Calculated properties

According to MACE-MPA-0+D3(BJ) (machine-learned potential), SrLaZnNbO6 [F-43m] has a heat of formation of -2.84 eV atom⁻¹.